Calculated properties

Mg₂Y (I4/mmm) by r2SCAN meta-GGA => elastic Debye temperature 308.3 K
TaWMo₂Si₈ (Pmmm) by GGA-PBEsol => elastic Debye temperature 640.3 K
BaLaTe₂ (R-3m) by HSE06 hybrid DFT => elastic Debye temperature 198.1 K
MgLa2Y (P4mm) by SOGGA => elastic Debye temperature 214.1 K
Mg₂In₃AlO₈ (R-3m) by GGA-PBEsol => elastic Debye temperature 508.6 K
In4SiGe3P4 (Cm) by PET-MAD-S 1.6 (machine-learned potential) => elastic Debye temperature 307.5 K
Pt3Cu2Ge (Cmmm) by GGA-PBEsol => elastic Debye temperature 285.5 K
lanthanum fluoroselenide (P-6m2) by r2SCAN meta-GGA => elastic Debye temperature 317.1 K
MgRuCoSi (F-43m) by GGA-PBEsol => elastic Debye temperature 525.5 K
ZrSi2C3 (Imm2) by GGA-PBEsol => elastic Debye temperature 543.2 K
Nb₄CN₃ (Pm) by GGA-PBEsol => elastic Debye temperature 444.0 K
ZnInAlO₄ (Imma) by GGA-PBEsol => elastic Debye temperature 547.8 K
SbScO₃ (R3m) by CHGNet 0.3.0 (machine-learned potential) => elastic Debye temperature 193.1 K
Ti₂HfSn (Cmcm) by GGA-PBEsol => elastic Debye temperature 334.4 K
ordered GeTe₀.₇₅Se₀.₂₅ (R3m) by PET-OMAD-S (machine-learned potential) => elastic Debye temperature 225.8 K
InAlBSb₃ (Pmn2₁) by GGA-PBEsol => elastic Debye temperature 270.8 K
Na4AuIBrCl (P2/m) by SevenNet-l3i5 (machine-learned potential) => elastic Debye temperature 162.4 K
H₂Ba₂SOI₂ (Cm) by rVV10 => elastic Debye temperature 158.7 K
MgLaNO (Pmc21) by GGA-PBEsol => elastic Debye temperature 308.3 K
Ta2WB6 (R-3m) by PET-OMAD-S (machine-learned potential) => elastic Debye temperature 584.5 K
NiPtAs2 (P-3m1) by HSE06 hybrid DFT => elastic Debye temperature 264.4 K
ZnAl2SnO6 (R3) by GGA-PBEsol => elastic Debye temperature 655.9 K
ZrReSn₂S₈ (C2/m) by GGA-PBEsol => elastic Debye temperature 252.8 K
CsMg₄P₃ (P4/mmm) by GGA-PBEsol => elastic Debye temperature 317.1 K
PtPbF₆ (R-3) by GGA-PBEsol => elastic Debye temperature 152.2 K
Cs2PtCl2Br2 (Pmm2) by HSE06 hybrid DFT => elastic Debye temperature 110.6 K
MgLa₂HfO₆ (R3) by GGA-PBEsol => elastic Debye temperature 396.3 K
BaMg₂P₂ (Fddd) by GGA-PBEsol => elastic Debye temperature 272.2 K
BaPb2Te3 (P-3m1) by GGA-PBEsol => elastic Debye temperature 174.6 K
Zr₂InC (R3m) by GGA-PBEsol => elastic Debye temperature 432.2 K
ScW₂B₄ (Immm) by GGA-PBEsol => elastic Debye temperature 715.5 K
K₃In₂Br₅ (I4/mmm) by BLYP => elastic Debye temperature 154.8 K